AgAsS (space group Pnma), (100) surface
functional: r2SCAN+rVV10
ionization energy: 4.73 eV

tetragonal MgBeSi2P4 (space group I-4, tetragonal)
functional: DFT-r2SCAN
smallest zone-centre mode Grüneisen parameter γ_i (ω > 50 cm⁻¹): -1.24
Gruneisen parameter of the highest-frequency Gamma-point phonon: 1.37
frequency shift per unit pressure of the highest Gamma-point phonon: 8.02 cm⁻¹ per GPa
frequency of the highest optical mode at q = 0 neglecting LO–TO splitting: 518 1/cm
pressure-induced shift rate of the highest-frequency Raman peak: 8.02 cm⁻¹ per GPa
bulk modulus from hydrostatic compression: 89 GPa

Y3Zn4Si4 (space group Immm)
functional: DFT-r2SCAN
volume: 18.3 Å^3/atom

ZnSc2O4 spinel
functional: DFT-r2SCAN
optical dielectric constant: 4.15
lowest Γ-point optical vibrational wavenumber: 117 1/cm
highest zone-centre phonon wavenumber with the longitudinal-optical (LO) correction: 674 1/cm
average frequency of the IR-active modes: 303 1/cm

CdSnGeAsP (space group P1)
functional: DFT-r2SCAN
computed energy band gap: 0.27 eV

hexagonal Au2HgGa2 (space group P6_3/mmc, hexagonal)
functional: DFT-r2SCAN
magnetic moment: 0.00 μB per atom

cubic Sc2OsIr (space group Fm-3m, cubic)
functional: DFT-r2SCAN
bulk resistivity at room temperature: 3.3 uOhm cm

hexagonal Cr4GaAlC2 (space group P-6m2, hexagonal)
functional: DFT-r2SCAN
magnetic moment: 0.00 μB per atom

orthorhombic CdAlBiTe (space group Pca2_1, orthorhombic), temperature: 300, bands: hse06, carriers: electrons, doping: 19
functional: phonons at Γ and the response to a field (r2SCAN+rVV10)
AMSET input static dielectric constant ε_0: 13.0
effective polar phonon energy: 21 meV

monoclinic AlMoO3 (space group P2_1/m, monoclinic)
functional: r2SCAN+U
theoretical density: 4.76 g/cm³
decomposition energy ΔE_d (compound minus competing phases): 89 meV/atom

Ba2Ta2O7 (space group Cmcm)
functional: r2SCANh
computed smallest valence-to-conduction band separation at the same k-point: 4.30 eV
theoretical density: 7.68 g/cm³
decomposition energy ΔE_d (compound minus competing phases): 14 meV/atom

rhombohedral Sn5Te6 (space group R-3m, rhombohedral), (0001) surface
functional: r2SCAN+rVV10
specific surface energy: 0.17 J m-2

triclinic Sr14Nb6O29 (space group P1, triclinic)
functional: r2SCAN+rVV10
magnetic moment: 0.00 μB per atom

Ba2HfSnO6 (space group Fm-3m)
functional: DFT-r2SCAN
modulus of rigidity: 103 GPa
elastic modulus: 257 GPa

monoclinic Rb(O2)3 (space group C2/c, monoclinic)
functional: DFT-r2SCAN
E_f: -0.43 eV atom⁻¹

Cu2Ga2TeS3 (space group C2), temperature: 900, bands: hse06, doping: 19
functional: Boltzmann transport with scattering in proportion to the density of states (r2SCAN's bands fitted to HSE06's, with spin-orbit coupling)
n-type Seebeck coefficient S (10¹⁹ cm⁻³, 900 K, DOS-proportional scattering): -172 uV/K
p-type Seebeck coefficient S (10¹⁹ cm⁻³, 900 K, DOS-proportional scattering): 403 uV/K